{"compound": "GeO4Si", "space_group": "P1", "system": "P1 ordering, 25% unlike pairs", "method": "SevenNet-l3i5 (machine-learned potential)", "remark": "doubtful: the cells may differ in a second way, such as a distortion that only some of them made, so their differences needn't come from the stated change", "energy relative to the C2 order with 75% unlike pairs [meV/atom]": -16.96}